Simulation summary

Crystal; Case; Method; Remark; Result
clean silicon (001) surface with a 2×1 reconstruction; "reaction SnH4(g) → SnH3* + H* (dissociative adsorption; SnH3 goes to the Ge atom and H to the Si atom) at neighbouring atoms of two dimers in one row (bare Si and bare Ge), lateral cell area of 2.36 nm²"; rev-vdW-DF2//r2SCAN+rVV10; not checked against measurements; "binding energy before reaction (negative if bound) -0.58 eV; reaction energy relative to the separated reactants -1.93 eV"
Si(100)-(2×1), with one F on each dimer atom; "etch step (*Si)2CF2 + HF(g) → (*Si)CHF2 + *SiF (HF breaking the C-Si back bond; once the site has reacted with 1 F2; C in place of the reacting Si atom), 1.18 nm² cell"; rev-vdW-DF2//r2SCAN+rVV10; not checked against measurements; "binding energy of the reactant to the surface (negative if bound) -0.26 eV; reaction energy from separated reactants to product -1.03 eV"
α-quartz SiO2(0001) slab at a geminal hydroxyl coverage of 9.7 OH/nm²; etch step (*O)2SiF2 + PF3(g) → (*O)SiF3 + *OPF2 (PF3 breaking the Si-O back bond), 1.44 nm² slab model; HSE06-D3(BJ)//r2SCAN+rVV10 with a CCSD(T) cluster correction; not checked against measurements; "binding energy of the reactant to the surface (negative if bound) -0.22 eV; reaction energy from separated reactants to product 1.76 eV"
β-Si3N4(0001) surface with 6.0 NH2/nm² and 6.0 NH/nm²; "reaction Hf-N-H* + BCl3 → Hf-N-BCl2* + HCl (next cycle's ligand exchange; following N-H* + HfCl4 → N-HfCl3* + HCl and then N-HfCl3* + NH3 → N-HfCl2(NH2)* + HCl and then N-HfCl2(NH2)* + NH3 → N-HfCl(NH2)2* + HCl and then N-HfCl(NH2)2* + NH3 → N-Hf(NH2)3* + HCl; the grafted Hf is bonded to one N and two NH2 of the surface), lateral cell area of 1.50 nm²"; HSE06-D3(BJ)//r2SCAN+rVV10; not checked against measurements; "binding energy before reaction (negative if bound) -2.54 eV; energy of the separated products relative to the separated reactants -1.79 eV; energy change from separated reactants to products still adsorbed on the surface -2.36 eV; energy cost of desorbing the gaseous product from the surface 0.56 eV"
Br-terminated Ge(111); reaction H(g) + Br* → HBr(g) (abstraction by a radical) at a surface Ge atom, lateral cell area of 1.25 nm²; RPBE//r2SCAN+rVV10; not checked against measurements; "binding energy before reaction (negative if bound) 0.07 eV; energy of the separated products relative to the separated reactants -1.34 eV; energy change from separated reactants to products still adsorbed on the surface -1.25 eV; energy cost of desorbing the gaseous product from the surface -0.09 eV"